Simulation summary

The initial uptake of (cyclopentadienyl)tris(dimethylamido)hafnium after the inhibitor butylphosphonic acid (100 Pa; a full layer wherever it stays) on bare copper(111) versus amorphous SiO2, OH coverage 4.1 nm⁻² (precursor gas at 10 Pa) was studied in transition-state theory on optB88-vdW//r²SCAN+rVV10 (no better than guessing on published processes) (remark: r2SCAN+rVV10 missed its lab check on sticking probabilities; first steps on ideal surfaces, not a film's selectivity; one patch of a glass that a learned potential made; the limits are for a further step that takes 1 s or no time; the slab has a lower form; this approach missed its lab check on selectivity; uptake on Cu(111) is rough; uptake on SiO2 is rough), where its lower limit of log10 of the uptake rate on Cu(111) over that on SiO2 (150 °C) equals -37.6, its lower limit of log10 of the uptake rate on Cu(111) over that on SiO2 (250 °C) equals -30.0, its lower limit of log10 of the uptake rate on Cu(111) over that on SiO2 (350 °C) equals -24.8, its upper limit of log10 of the uptake rate on Cu(111) over that on SiO2 (150 °C) equals -2.5, its upper limit of log10 of the uptake rate on Cu(111) over that on SiO2 (250 °C) equals -1.6 and its upper limit of log10 of the uptake rate on Cu(111) over that on SiO2 (350 °C) equals -0.9.